Calculated properties

Within WC, TiCo2Al5 (I4/mmm) is found to have a density of states N(E) averaged over approximately E_F ± 0.2 eV of 0.516 states/eV per atom. rhombohedral Ba2BiBr (R-3m) was studied in SevenNet-l3i5 (machine-learned potential), where its formation energy per atom equals -1.49 eV per atom. Within DFT (PBEsol), HfMn2Zn3 (P4/mmm) (on the lattice of HfTi2Zn3) is found to have a K_0 of 76 GPa. Within DFT (PBEsol), orthorhombic IrP (Pnma) is found to have a density of states N(E) averaged over approximately E_F ± 0.4 eV of 0.365 states/eV per atom.